First-principles data

Crystal	Method	Remark	Result
gas-phase reaction [Ag(OMe)]2 → 2 Ag(OMe)	PBE0-D3(BJ)	not checked against measurements	dissociation enthalpy at 298 K 162.9 kJ/mol; reaction entropy at 298 K and 1 bar 164 J/(mol K)
gas-phase reaction Rh2Cl2(CO)4 → 2 RhCl(CO)2	r2SCAN-D4//PBE0-D3(BJ)	not checked against measurements	dissociation enthalpy at 298 K 229.4 kJ/mol
gas-phase reaction [Mg(OH)2]2 → 2 Mg(OH)2	PBE0-D3(BJ)	not checked against measurements	dissociation enthalpy at 298 K 285.9 kJ/mol; reaction entropy at 298 K and 1 bar 186 J/(mol K)
gas-phase reaction [GaCl2(OtBu)]2 → 2 GaCl2(OtBu)	r2SCAN-D4//PBE0-D3(BJ)	not checked against measurements	dissociation enthalpy at 298 K 241.1 kJ/mol
gas-phase reaction [ZnCl(OtBu)]2 → 2 ZnCl(OtBu)	ωB97M(2)//PBE0-D3(BJ)	not checked against measurements	dissociation enthalpy at 298 K 199.8 kJ/mol
the gas-phase reaction [AlEtCl2]2 → 2 AlEtCl2	r2SCAN-D4//PBE0-D3(BJ)	-	dissociation enthalpy at 298 K 133.3 kJ/mol
gas-phase reaction [BMe2F]2 → 2 BMe2F	PBE0-D3(BJ)	not checked against measurements; the dimer is a loose pair	dissociation enthalpy at 298 K 9.5 kJ/mol; reaction entropy at 298 K and 1 bar 127 J/(mol K)
gas-phase reaction [Zn(vinyl)Cl]2 → 2 Zn(vinyl)Cl	r2SCAN-D4//PBE0-D3(BJ)	not checked against measurements	dissociation enthalpy at 298 K 77.4 kJ/mol
the gas-phase reaction [V(SMe)4]2 → 2 V(SMe)4	r2SCAN-D4//PBE0-D3(BJ)	not checked against measurements; a ground state's spin is unsure	dissociation enthalpy at 298 K 94.7 kJ/mol
gas-phase reaction [ZnMe(NEtMe)]2 → 2 ZnMe(NEtMe)	ωB97M(2)//PBE0-D3(BJ)	not checked against measurements	dissociation enthalpy at 298 K 134.4 kJ/mol
the gas-phase reaction Mo2O4Cl4 → 2 MoO2Cl2	RPBE//PBE0-D3(BJ)	not checked against measurements	dissociation enthalpy at 298 K -19.4 kJ/mol
the gas-phase reaction [BCl2(NMe2)]2 → 2 BCl2(NMe2)	ωB97M(2)//PBE0-D3(BJ)	not checked against measurements	dissociation enthalpy at 298 K 71.2 kJ/mol